Crystal, Symmetry, System, Functional, Remark, "Overall reaction energy, normalized per atom removed [eV]"
bulk HfF4, C2/c, etch reaction HfF4(s) + 2 HNMe2(g) → HfF2(NMe2)2(g) + 2 HF(g), ωB97M-V//r2SCAN+rVV10, only r2SCAN+rVV10 has a lab check's verdict, 5.02